Simulation summary

Compound & Symmetry & Case & Theory & E$_{f}$ [eV] \\
\hline
ordered GaSe$_{0.625}$S$_{0.375}$ & P3m1, No. 156 & neutral vacancy on the S sublattice ($\mathrm{V_{S}}$) (site 1 of 3), supercell size: 48 atoms, reference: pure elements & MACE-MPA-0+D3(BJ) (machine-learned potential) & 3.1 \\
theta-Al$_{2}$O$_{3}$ & - & neutral vacancy on the Al sublattice ($\mathrm{V_{Al}}$) (6-fold site), 30-atom simulation cell, Al-rich chemical potentials & SevenNet-0 (machine-learned potential) & 12.1 \\
ScBiFe$_{2}$O$_{6}$ & R3, No. 146 & neutral vacancy on the Bi sublattice ($\mathrm{V_{Bi}}$), supercell size: 40 atoms, reference: pure elements & DFT-PBE & 2.7 \\
CaH$_{4}$CdO$_{4}$ & - & neutral vacancy on the H sublattice ($\mathrm{V_{H}}$) (site 2 of 2) in a sheet, supercell size: 20 atoms, reference: pure elements & DFT-PBE & 2.9 \\